DFT results

formula  theory  energy referenced to the starting point [eV]
Si: the Si(001) surface with 1 B, 1 C, 1 Si and 1 H added, structure 51e7b2  Ours   (PBEsol)  -0.25